DFT results

heavily Br-doped γ-InSe (R3m), [Br] = 3.4×10²⁰ cm⁻³ (2% of Se sites), bulk layered crystal, neutral dopants (q = 0) in a periodic array, site coordinated by 3 In in the higher-z half of its layer, cell vectors fixed at the undoped r2SCAN+rVV10 lattice, site symmetry 3m, no spin-orbit interaction; LAK on r²SCAN+rVV10 geometries (remark: not checked against measurements; another form is close in energy, and other methods may prefer it); n/ND: 1
lone W adatom on 1.5% biaxially compressed Pt(111); r²SCAN+rVV10; relative energy of the hcp site with respect to the fcc site: 0.157 eV
Al(CH2CHCH2)Cl2(a) → AlCl2(a) + CH2CHCH2(a) at the Al-terminated Ni2Al3(10-11) surface; optB88-vdW//rev-vdW-DF2 (remark: the same calculation in rev-vdW-DF2 missed its lab check); transition-state energy relative to the adsorbed reactant: 0.46 eV; energy of the activated complex relative to the reactant in the gas phase: -2.40 eV
(100) slab in vacuum with 8 cation layers cleaved from bulk rock-salt AlN (space group Fm-3m), 2×2 lateral supercell (A = 32 Å²), top and bottom surfaces each carrying 3 H2O; r²SCAN on r²SCAN+rVV10 geometries (remark: the same calculation in r2SCAN+rVV10 missed its lab check; it may have no barrier to the lower form; only metastable); surface energy (mean of both faces, relative to the crystal and free H2O at 0 K): -1.26 J m⁻²; ΔE per adsorbed H2O with respect to the clean film (negative when adsorption is favored): -1.895 eV
unfunctionalized NiAl(110), ordered monolayer of the thiol C12H23F3S (R-SH → RS* + ½ H2, R = 12,12,12-trifluorododecyl), 2-molecule cell, 3.46 molecules/nm²; optB88-vdW on rev-vdW-DF2 geometries (remark: this kind of calculation missed its lab check; such changes were mostly too negative; noisy by about 0.05 eV); change in work function after coating (Δφ): 0.38 eV
O vacancy decorated with 2 F near the interface of Al2O3 on an Ga-terminated GaAs(001) substrate, 0.1 Å into the amorphous Al2O3 from interface 1, the upper cation-terminated (001) face of GaAs against Al2O3; HISS (remark: one site in one model; includes a wider rearrangement of the stack; a lower structure may be missing; not checked against measurements); ΔE_rxn for passivation at EF = (EC + EV)/2 of GaAs (molecular F2 reservoir, negative = exothermic): -7.48 eV; passivation reaction energy (negative if exothermic) from 2 HF, releasing H2 (Fermi level at mid-gap of GaAs): -1.40 eV
bilayer of boron phosphide on WSSe (S-W-Se from the bottom) in AbA Ab stacking, site letters run upward, cations lowercase and anions uppercase, layers constrained to equal in-plane lattice constants; optB86b-vdW (remark: not checked against measurements); electrostatic potential of the top vacuum region relative to the bottom one: 790.1 mV
bond cleavage in CH3CH2I* to yield CH3CHI* and H* on Rh(111) with an acetylacetonate adlayer of 1.9 ligands nm⁻², 1.57 nm² cell, acac: acetylacetonate; rev-vdW-DF2 (remark: this method missed its lab check on clean surfaces' barriers); transition-state energy relative to the adsorbed reactant: 0.74 eV; Ea,rev (from separately adsorbed products): 0.68 eV
a-InGaZnO (In:Ga:Zn = 1:4:1), Ga atom (bonded to 4 O at 1.81 to 1.89 Å), sample 7, generated by quenching, no defect introduced; HSE06 on r²SCAN geometries (remark: such values missed their lab check; a learned potential made the glass); quadrupole interaction constant C_Q of the ⁷¹Ga nucleus: 12.4 MHz
Sb on Si's site near the interface of SiO2 on the polar faces of 4H-SiC, 1.3 Å into the 4H-SiC from interface 2, the C face, (000-1), of 4H-SiC against SiO2, at a site bonded to 4 C; DFT (r2SCAN) (remark: one site in one model; one charge is only metastable; the same calculation in HSE06 missed its lab check); Fermi level above the 4H-SiC VBM at which charge states +1 and 0 have equal formation energy: 3.06 eV
reaction SiH3N(CH3)2* → N(CH3)2* + SiH3* on Co/Si-terminated CoSi(100) precovered with 3.4 N(CH3)2 per nm², A = 1.17 nm²; harmonic transition-state theory on rev-vdW-DF2 (remark: this method missed its lab check on clean surfaces' barriers; the layer rearranges into a higher form than its reference, and a lower one may exist; it may split as it lands; the barrier may be too high, as the path starts above the reactants' lowest state; may be too fast, as any rise to the separated fragments isn't counted); log10 k_fwd (s⁻¹) at 200 °C: -2.6; log10 k_fwd (s⁻¹) at 300 °C: 0.0; log10 k_fwd (s⁻¹) at 400 °C: 1.9
amorphous MgAl2O4, one N2 molecule, at one cell's bottleneck, in a ring of 4 Al, 1 Mg and 5 O atoms, centred 1.09 Å from the nearest atom of the undisturbed glass, closest contact N to Mg 2.26 Å; transition-state theory on r²SCAN+rVV10 (remark: not checked against measurements; a learned potential made the glass; bonds of the glass change; a lower path may be missing; uncertain by an order of magnitude or more; a real film may be far more permeable); common logarithm of that cell's permeation coefficient in mol/(m s Pa) for a dilute gas at 25 °C: -91.5; common logarithm of that cell's permeation coefficient in mol/(m s Pa) for a dilute gas at 200 °C: -63.5; common logarithm of that cell's permeation coefficient in mol/(m s Pa) for a dilute gas at 400 °C: -49.3
reactant complex of the gas-phase ligand exchange Cu(dmap)2 + Al(CH3)3 → Cu(dmap)(CH3) + Al(dmap)(CH3)2, doublet; dmap: 1-dimethylamino-2-propoxide; ωB97M-V//ωB97X-D3(BJ) (remark: not checked against measurements); H_rel (298 K, separated reactants as zero): -152.3 kJ mol⁻¹
a shorted capacitor of wurtzite Al0.67Sc0.33N (0001) between Mo(110) electrodes, 8 cation planes thick, ordered alloy with zigzag chains of the rarer cation, bcc Mo strained to fit the film, abrupt single-domain model, with 1/3 N removed for each outermost cation at its top interface; LDA on r²SCAN+rVV10 geometries (remark: not checked against measurements; such voltages were far off in lab checks, mostly with the wrong sign); built-in bias Vbi (TE minus BE electron barrier, D = 0): -0.31 V
Q³ α-cristobalite SiO2(101) surface (4.9 SiOH nm⁻²), band of the Si-O stretch of OH bonded to Ga and Si (one mode per cell) at the reacting site before the step Ga-O-H* + HfCl4 → Ga-O-HfCl3* + HCl (earlier: GaMe3 binds at O-H and loses Me as CH4, then H2O replaces the grafted group's Me with OH, releasing CH4 (twice)), simulation cell of 1.6 nm²; DFT-PBEsol (remark: not checked against measurements; another conformer than in r2SCAN+rVV10); absolute IR intensity A per cell (E-field perpendicular to the surface): 3.9 km/mol
zinc monoxide (ZnO), interstitial platinum (Pt_i) diffusion, path: the lowest for long-range travel within one plane, charge +1; hybrid DFT (HSE06) (remark: a rival form or path lies close; not checked against measurements); activation volume for migration (positive when the barrier increases with pressure): -1.3 Å^3
m-zirconium(IV) oxide, bismuth-on-zirconium substitution, total spin moment of 1 μB in the 0 charge state and 0 μB in the -1 charge state; DD-r²SCAN (remark: one charge is never the lowest (negative U); such barriers missed their lab check, and real ones can be far lower); classical electron trapping barrier from configuration-coordinate potential energy curves, defect charge 0 before capture: 1.94 eV; non-radiative electron-capture barrier by Marcus theory, starting from charge state 0: 2.17 eV
a-InGaZnO (In:Ga:Zn = 1:2:1), Ga atom (bonded to 5 O; to 4 O without the defect; 3.02 Å from the defect) at an O vacancy with one H 3.9 Å away (charge -1; as H on metal; the missing O was bonded to 1 In and 2 Ga; the metals nearest to the vacant site are In at 1.4 Å, Ga at 1.7 Å, Zn at 2.2 Å, Ga at 2.8 Å and Zn at 3.6 Å); LAK on r²SCAN geometries (remark: such values missed their lab check; a learned potential made the glass; metals trap two of the electrons, and in HSE06 such forms are almost never as stable as charge +1); quadrupole interaction constant C_Q of the ⁷¹Ga nucleus: -12.6 MHz
hydroxylated monoclinic HfO2(-111), with 2.3 terminal OH and 2.3 bridging OH per nm², band of the O-H stretch of hydrogen-bonded OH bonded to two Hf (one mode per cell) at the reacting site before the step O-H* + AlMe3 → O-AlMe2* + CH4, 1.3 nm² cell; DFT-PBEsol (remark: not checked against measurements); absolute IR intensity A per cell (E-field perpendicular to the surface): 47 km/mol
CH3CHOH adsorbed on Mo(110) precovered with 1.1 PhMe per nm², A = 1.75 nm²; RPBE//rev-vdW-DF2 (remark: the same calculation in rev-vdW-DF2 missed its lab check on clean surfaces; the clean surface's cell may differ in width); change in adsorption energy relative to the clean surface (positive = weaker binding): 0.07 eV
wz-ZnO with a cation-site Co concentration of 8.33%, unstressed, one Zn44Co4O48 SQS, uniform polarity inversion across the flat-layer hexagonal state; r²SCAN+rVV10 (remark: not checked against measurements; a structure has almost no gap, so the k-mesh may be too coarse); polarization switching barrier: 108.8 meV per formula unit; E_reversed − E_initial (dopants fixed in place): 0.0 meV per formula unit
amorphous indium zinc oxide with an atomic In:Zn ratio of 5:1, O atom (neighbours In at 2.09 Å (which has 5 O), In at 2.21 Å (5 O), In at 2.25 Å (5 O), In at 2.29 Å (6 O); 2.47 Å from the defect) at an O vacancy with one H 3.4 Å away (charge -1; as H on metal; the missing O was bonded to 3 In and 1 Zn; the metals nearest to the vacant site are In at 1.7 Å, In at 2.0 Å, In at 2.4 Å, In at 2.5 Å and Zn at 3.7 Å); LAK ΔSCF on r²SCAN geometries (remark: not checked against measurements; a learned potential made the glass; the structure isn't a minimum in HSE06; it may ionize in a larger cell; metals trap two of the electrons, and in HSE06 such forms are almost never as stable as charge +1; without the cell's charged background, about 0.2 eV higher per unit of positive charge); O 1s core-level binding energy shift relative to the O average in the defect-free film: 0.12 eV
a-InGaZnO (In:Ga:Zn = 2:1:3), Zn atom (bonded to 4 O; 3.98 Å from the defect) at an O vacancy holding two H (charge +2; as one H on metal and a hydroxyl; the missing O was bonded to 3 In and 1 Zn; nearest metals In at 2.1 Å, In at 2.1 Å, Zn at 2.5 Å, In at 2.6 Å and Zn at 3.2 Å); DFT (r2SCAN) (remark: such values missed their lab check; a learned potential made the glass; the sign means little, as η is near 1); C_Q(⁶⁷Zn): 12.6 MHz; EFG tensor asymmetry: 0.97
extra H atom at an interstitial site near the amorphous Y2O3/amorphous SiO2 interface, z = 5.0 Å into a-Y2O3 (z = 0 at interface 1), nearest bonded atoms 1 O at q = +2 and 3 Y at q = -1; hybrid DFT (HSE06) (remark: one site in one model; shallow levels aren't counted; includes a wider rearrangement of the stack; probably a metastable form; its depth differs with its charge); stable charge state at the VBM of amorphous Y2O3: 2 e; defect charge state with the Fermi level at the conduction band edge of amorphous Y2O3: -1 e